Simulation summary

Formula	Space group	Case	Functional	Remark	Isotropic ¹⁷⁷Hf hyperfine coupling a [MHz]	Axial ¹⁷⁷Hf hyperfine coupling b (A∥ = a + 2b) [MHz]
monoclinic HfO2	P21/c	F on O's site next to interstitial F, charge -1, spin 1/2, on the O site with 3 Hf at a mean 2.08 Å, about C1 symmetry, nucleus: Hf with 7 O at 2.04 to 2.21 Å, 4.06 Å from the atom with the most spin	HSE06	hardly checked against measurements for such a metal; the orbital term is left out, and may be large; the isotropic part lacks core polarization	21.3	-0.78